{"compound": "Mg₂Cd₃Pb₄", "space_group": "Cmme", "method": "r2SCAN meta-GGA", "total magnetic moment per atom [μ_B/atom]": 0.00}